Simulation summary

SrCa5P3At3 (space group Cm), at 4.5 GPa by DD-r2SCANH → computed smallest direct gap 2.969 eV
Sn3Ge4C (space group P3m1) by PET-OMAD-S (machine-learned potential) → volume 24 Å³/atom
ordered Ba0.5Ca0.5SO4 (space group R-3, no. 148) by MACE-MPA-0 (machine-learned potential) (remark: without LO-TO splitting) → highest zone-center phonon 1078 cm-1
ordered Y3MgAl0.5In1.5 (space group I4mm, no. 107) by r²SCAN → formation energy -0.4 eV/atom
BaPb3O4 (space group I4mm, no. 107), ε_[100] = +1.5%, uniaxial by r2SCAN+rVV10 → computed smallest direct gap 2.111 eV
Cu2VTe3S (space group Cm, no. 8) by HSE06+D3(BJ) → computed band gap 0.0 eV
Ca2MoO5 (space group C2, no. 5) by HSE06+BSE → binding energy of the lowest direct exciton 1.692 eV, energy of the lowest bright exciton 3.311 eV, refractive index at 589 nm with excitons 2.027
hexagonal tricobalt nitride, (11-20) in-plane biaxial strain of -1.5% by PBEsol → lowest optical phonon at the zone centre (negative if imaginary) 153.7 cm⁻¹
Cd3Mn2SeTe4 (space group I-4m2, no. 119), in the unit cell of Cd3Zn2SeTe4 by r²SCAN → largest spin moment on one atom 4.500 μB
ScSeO (space group Cmce, no. 64) by r²SCAN → lattice constant a 12.04 Å, lattice constant b 5.581 Å, lattice constant c 5.534 Å, density 4.999 g/cm³, mean distance to the nearest neighbour 2.189 Å, mean distance from Sc to its 4 nearest neighbours 2.162 Å
Hf2TiCN2 (space group I4/mmm, no. 139) by PBEsol+DMFT → largest lasting moment of a d shell in the paramagnet 0.076 μB, largest instantaneous moment of a d shell 1.468 μB, mass enhancement of the quasiparticles 1.073
SnZn4Se5 (space group I-4m2) by TPSSh → computed smallest direct gap 1.599 eV